TlAgS (No. 129); MN12-L; electron band mass 0.22 m_e
Sr2Pd4ZnGe3 (No. 115); HSE06 hybrid DFT; ΔEf -0.77 eV/atom
MgAsP (I212121), 1 + 1 superlattice; MACE-MPA-0 (machine-learned potential); elastic-constant Debye temperature TD 256.7 K
Fe3Pd4Ni (No. 139); HSE12; theoretical energy gap 0.00 eV
Ga2Al2P3Sb (P3m1); DFT (PBEsol); cell volume per atom 22.2 Å3/atom
Ta6AlGa (No. 12), 2/2 superlattice; DFT (PBEsol); average DOS within approximately ±0.4 eV of the Fermi level 0.589 states/eV per atom
NiGe2 (No. 225); DFT (PBEsol); average DOS within approximately ±0.4 eV of the Fermi level 0.371 states/eV per atom; isotropic shear modulus μ (Hill approximation) 35.02 GPa; E_VRH 96.04 GPa; C11 168.0 GPa; C12 102.3 GPa; C44 36.57 GPa
CoNiPdInSb (No. 26), 2/2 superlattice; r2SCAN meta-GGA (remark: doubtful: it includes the strain energy of another functional's geometry); ΔEf -0.12 eV/atom